Computed values

According to DFT (PBEsol), monoclinic Co3Fe2 in C2/m has a net spin moment of 1.93 μB/atom. According to MACE-MPA-0 (machine-learned potential), monoclinic Ge2Sc2Se2Te3 in Cm has a formation energy from the elements of -0.80 eV/atom. At the PET-MAD-S 1.6 (machine-learned potential) level, chalcopyrite CuInTe2 (under biaxial strain of +0.75% in the (110) plane) shows an elastic strain energy of 1.014 meV atom⁻¹ and an average in-plane stress (tensile positive) of 0.666 GPa. According to DFT (r2SCAN), rhombohedral Na2BiSbO6 in R3 (under biaxial strain of -0.5% in the (0001) plane) (remark: doubtful) has a directionally averaged hole effective mass (harmonic mean) of 6.351 m0. According to DFT-LDA, hexagonal AlBNSb in P-6m2 (fixed AlBNAs cell) (remark: without LO-TO splitting) has a highest optical phonon frequency at Γ of 1174 cm⁻¹. According to rSCAN, NbTi2Si2Ge in P2/m (+1.5% biaxial strain in the (001) plane) has a calculated VBM–CBM gap of 0.00 eV. According to DFT (PBEsol), monoclinic MnCoGeSi in P2_1 ((001)-plane biaxial strain: +2%, cell clamped out of plane) (remark: doubtful) has a maximum atom-resolved spin moment of 1.560 Bohr magnetons, an elastic strain energy of 10.27 meV atom⁻¹ and an average in-plane stress (tensile positive) of 7.555 GPa. According to PET-MAD-S 1.6 (machine-learned potential), AlB2-type YB2 (-1% axial strain in the [11-20] direction) has a lowest Γ-point phonon frequency excluding acoustic modes (imaginary reported as negative) of 322.5 cm⁻¹.